Simulation summary

Experimentally, Y2Zr2O7 (Fm-3m) has a formation enthalpy of -985.18 kcal/mol (298 K). At the SevenNet-0+D3(BJ) (machine-learned potential) level, Y2Zr2O7 in Fd-3m shows an energy of formation of -3.51 eV/atom.
At the PBEsol level, YTh3N4 in Pm-3m, cubic shows a transverse speed of sound in a polycrystal of 3.017 km/s and an elastic Debye temperature of 394.6 K.